Computed values

Calculations on the reaction MoCp(CO)2(NO)* + O* → Mo(cyclo[CCHCHCHCH])(CO)2(NO)* + OH* on Mo(321) with optB88-vdW//rev-vdW-DF2 (remark: this method puts whole depositions too far uphill) yield a reaction energy with each species adsorbed separately of 0.39 eV.
With transition-state theory on HSE06-D3(BJ)//r2SCAN+rVV10, we obtain for the reaction Mo(cht)(CO)3 → Mo(cht)(CO)2* + CO (Mo(cht)(CO)3 = tricarbonyl(cycloheptatriene)molybdenum) at a full inhibitor layer of bis(dimethylamino)dimethylsilane (bound by SiMe2(NMe2)2 + H* → SiC4H12N* + C2H7N; 2.1 per nm²), less one molecule per cell, on amorphous SiO2 with 4.1 OH/nm² (at a gas pressure of 10 Pa, in a 1.45 nm² simulation cell) (remark: not checked against measurements; one patch of a glass that a learned potential made; the reference layer relaxed to a lower form; the separated products may be too high; the slab has a lower form; with estimated vibrations) an Arrhenius activation energy of the gaseous product's desorption step, 250 °C of 0.52 eV and a log10 of the rate coefficient for desorption of the gaseous product in s⁻¹ at 250 °C of 8.6.
Calculations on the gas-phase reaction Ru(CH3)Cp(CO)2 → Ru(CH3)Cp(CO) + CO with r2SCAN-D4//PBE0-D3(BJ) (remark: the same calculation in ωB97M-V missed its lab check) yield a molar enthalpy of reaction at 298 K of 234.1 kJ/mol.
Calculations on a free-standing 0.99 nm thick (001) film of Ru2Si [Pnma] (16 atomic layers, both faces Si-terminated and cut 0.24 Å above the next Ru layer) with PBEsol on rescaled r2SCAN geometries yield a DOS at EF of 0.800 states/(eV atom).
Calculations on the reaction OH(surface) + HF(g) → F(surface) + H2O(g) on hydroxylated rutile SnO2(110), with 4.7 terminal OH and 4.7 bridging OH per nm², after replacing 9.3 OH per nm² by F (1.29 nm² cell) with RPBE//r2SCAN+rVV10 (remark: not checked against measurements; sensitive to the slab's thickness) yield a mean reaction energy between zero coverage and this coverage of -0.11 eV and a mean reaction energy between 7.0 nm⁻² and this coverage of 0.12 eV.
Calculations on an O atom (bonded to 2 In and 1 Ga at 1.85 to 2.09 Å) in amorphous InGaZnO4 with a low mass density of 5.53 g cm⁻³ (no defects, quench #3) with DFT (r2SCAN) (remark: such values missed their lab check; a learned potential made the glass) yield a C_Q (e²qQ/h) of ¹⁷O of 6.22 MHz and an asymmetry parameter η of the electric field gradient tensor of 0.56.
Calculations on Hf segregant at the N-terminated Cu(111)/TiN(111) coincidence interface (1 solute per 0.66 nm², 4:3 surface unit cell match, twist angle 30°, TiN strain -2.4% and -2.4%) with DFT (PBEsol) (remark: not checked against measurements; an idealized interface, with no sites tried inside the TiN; the two sides sheared, so it depends on the coverage) yield a segregation energy at the preferred site with respect to the substitutional position in bulk Cu (negative = exothermic) of -2.75 eV.
With r2SCAN-D4//ωB97X-D3(BJ), we obtain for the gas-phase silylation reaction SiH2I2 + Si2H6 → SiH3SiHI2 + SiH4 (remark: not checked against measurements) an enthalpy of the singlet transition state relative to the separated reactants at 298 K of 224.4 kJ/mol.
Calculations on H⁻ formation from gaseous CH2Br2 by electron-induced ion-pair dissociation, leaving CHBr2⁺ with CCSD(T)//ωB97X-D3(BJ) (remark: not checked against measurements) yield a thermodynamic threshold (T = 0 K) of 11.48 eV.
Calculations on Ni(EtCp)2 adsorbed on Al/Ni-terminated NiAl(110) with rev-vdW-DF2 (remark: this method missed its lab check on binding energies) yield a harmonic-oscillator adsorption free energy at 10 Pa, 200 °C of 0.45 eV, a harmonic-oscillator adsorption free energy at 10 Pa, 300 °C of 0.75 eV and a harmonic-oscillator adsorption free energy at 10 Pa, 400 °C of 1.05 eV.
Calculations on gaseous SiCl(NCO) (name: chloro(isocyanato)silicon) with ωB97M-V//ωB97X-D3(BJ) (remark: not checked against measurements) yield an IE_v of 9.85 eV, an adiabatic IE of 9.36 eV, a vertical electron affinity EA_v of 0.80 eV, an electron affinity (adiabatic) of 1.10 eV and a negative-ion vertical detachment energy of 1.33 eV.
With transition-state theory on optB88-vdW//r2SCAN+rVV10, we obtain for the reaction Ru(dmbd)(CO)3 → Ru(dmbd)(CO)2* + CO* (Ru(dmbd)(CO)3 = tricarbonyl(2,3-dimethylbutadiene)ruthenium) at a full inhibitor layer of acetic acid (bound by AcOH → C2H3O2* + ½ H2; 5.6 per nm²), less one molecule per cell, on bare TiN(100) surface (at a gas pressure of 10 Pa, in a 1.78 nm² simulation cell) (remark: not checked against measurements; its electronic state is in doubt; no saddle was found; the product can fall back, so it assumes a further step that takes 1 s; the products lie above the transition state; with estimated vibrations) a base-10 logarithm of the per-site net rate in s⁻¹ at 150 °C, assuming no competing reactions of -15.0, a base-10 logarithm of the per-site net rate in s⁻¹ at 250 °C, assuming no competing reactions of -15.1 and a base-10 logarithm of the per-site net rate in s⁻¹ at 350 °C, assuming no competing reactions of -15.3.